Ta(110) with 3.3 F per nm² on its terrace, etch step *TaOF2 + *F → TaOF3(g) (the Ta is an adatom, and takes F from the terrace), 1.23 nm² cell; r²SCAN+rVV10; Ta-F distance at the transition state (a bond that the reaction forms) 2.50 Å; Ta-F distance at the transition state (a bond that the reaction breaks, shorter of two) 2.67 Å; Ta-F distance at the transition state (a bond that the reaction breaks, longer of two) 3.94 Å; lower bound on the transition state's imaginary frequency 171 cm-1